At the PBEsol level, C4O3Zr8(001) surface (space group C2/m) shows a surface energy per unit area of 1.73 J/m². According to r2SCAN+U, double perovskite Ca2FeO6Sb(111) surface has a surface energy per unit area of 1.39 J/m². According to r2SCAN, the (100) surface of MgSnP2 (space group I-42d) has a surface energy per unit area of 0.86 J/m². At the r2SCAN level, Ba2O6TeZn(100) surface (space group Fm-3m) shows a surface energy per unit area of 1.19 J/m². According to r2SCAN, the (331) surface of Ga7AlAs8 (space group F-43m) (remark: may be polar) has a surface energy per unit area of 0.93 J/m². According to r2SCAN, AlFO(210) surface (space group Pnma) has a surface energy per unit area of 1.19 J/m². At the r2SCAN+rVV10 level, P4S5(101) surface (space group P21/m) shows a surface energy per unit area of 0.19 J/m². According to r2SCAN+rVV10, Br6MgRb4(10-11) surface (space group R-3c) has a surface energy per unit area of 0.28 J/m². At the r2SCAN level, Se4Sn3Sr(110) surface (space group Pm) shows a surface energy per unit area of 0.32 J/m². At the r2SCAN level, O6PtSr2Ti(211) surface (space group I4/m) shows a surface energy per unit area of 1.46 J/m². According to r2SCAN, CaGaSn(10-13) surface (space group P63/mmc) (remark: perhaps lowered by a distortion) has a surface energy per unit area of 0.79 J/m². At the r2SCAN level, Nd2O4(001) surface (space group C2/m) shows a surface energy per unit area of 0.96 J/m². According to r2SCAN, Ga7Gd24InO48(111) surface (space group Cm) (remark: may be polar) has a surface energy per unit area of 1.31 J/m². According to r2SCAN+rVV10, HgRb2Se2(100) surface (space group Ibam) has a surface energy per unit area of 0.29 J/m². According to r2SCAN, Ca4CeN4(001) surface (space group C2/m) has a surface energy per unit area of 0.63 J/m². At the r2SCAN level, Fe5Sn(311) surface (space group Cmmm) shows a surface energy per unit area of 1.81 J/m².